First-principles data

[r²SCAN+rVV10] Ba5Pd4Cu4 in Immm: calculated density = 6.70 g/cm³, energy relative to competing phases = 52 meV/atom, E_coh per atom = 3.80 eV per atom, density of states at the Fermi level = 0.37 per eV per atom
[r²SCAN+rVV10] Zr4TeS11 in Pm: calculated density = 4.00 g/cm³, energy relative to competing phases = 81 meV/atom, E_coh per atom = 5.10 eV per atom
[r2SCAN] CdZnSb2 in P2_1/c: K_0 = 51 GPa
[r2SCAN] Hg2WO5 in P1: K_0 = 23 GPa
[DD-r²SCANH with spin-orbit coupling] LaAcO2Te in I4mm: theoretical energy band gap = 3.19 eV
[r2SCAN] YBi5Ti3MoO18 in P1: K_0 = 82 GPa
[r2SCAN] V2MoC3 in P6_3/mmc, spin-orbit: if heavy: r2SCAN resistivity of a square wire of width 8 nm at 300 K, including any spin-orbit correction = 40.3 μΩ·cm
[r2SCAN] CaLaRu in P4/mmm: K_0 = 47 GPa
[r2SCAN] CoIrSb5As in C2/m: calculated density = 8.34 g/cm³, energy relative to competing phases = 38 meV/atom, E_coh per atom = 3.69 eV per atom
[r²SCAN+D4, at 0 K, by one route] NbSI3 in Pna21: spontaneous electric polarisation (P_s) = 25.7 μC/cm²
[r2SCAN] Y2GaSi in Amm2: shear elastic modulus = 62 GPa, Young's modulus = 149 GPa
[Boltzmann equation in r²SCAN+U] Mg4VO5 in P-3m1, temperature: 300: r2SCAN+U BTE mode-averaged phonon linewidth normalized by frequency at 300 K = 0.69 %